OH-terminated amorphous SiO₂ (4.1 OH nm⁻²), reaction O-H* + MoOCl4 → O-MoOCl3* + HCl at a full inhibitor layer of acetic acid (bound by AcOH + OH* → C2H3O2* + H2O; 3.4 per nm²), less one molecule per cell,, 1.45 nm² supercell, gas pressure 10 Pa / transition-state theory on HSE06-D3(BJ)//r2SCAN+rVV10 (remark: not checked against measurements; one patch of a glass that a learned potential made; the slab has a lower form; with estimated vibrations) / log10 of the net rate per site in s⁻¹, ignoring competing reactions (250 °C): -1.7 / log10 of the net rate per site in s⁻¹, ignoring competing reactions (400 °C): -1.4 / log10 of the net rate per site in s⁻¹, ignoring competing reactions (550 °C): -1.2
β-Si₃N₄(0001) with 6.0 Si-H/nm² and 6.0 NH/nm², reaction Si-H* + SiMe3(NMe2) → Si-SiMe3* + HNMe2 (SiMe3(NMe2) = (dimethylamino)trimethylsilane), 1.50 nm² supercell, gas pressure 10 Pa / transition-state theory on rev-vdW-DF2//r2SCAN+rVV10 (remark: this method missed its lab check on sticking probabilities; with estimated vibrations) / log10 of the net rate per site in s⁻¹, ignoring competing reactions (150 °C): -26.9 / log10 of the net rate per site in s⁻¹, ignoring competing reactions (250 °C): -22.7 / log10 of the net rate per site in s⁻¹, ignoring competing reactions (350 °C): -19.8 / log10 of the net rate per site in s⁻¹, ignoring competing reactions (450 °C): -17.7